{"compound": "AlOCl", "space_group": "Pmmn", "method": "HSE06+D3", "magnetic moment [μB per atom]": 0.00}
{"compound": "Ti3Fe2Co2Si", "space_group": "P-4m2", "method": "DFT-r2SCAN", "remark": "the magnetic order is undecided", "largest site-resolved magnetic moment [Bohr magnetons]": 1.04, "magnetisation μ_0M [T]": 0.24, "modulus of the electron spin polarization P(E_F) [%]": 90, "energy of the lowest non-ferromagnetic order relative to the ferromagnetic state [meV per magnetic atom]": 3}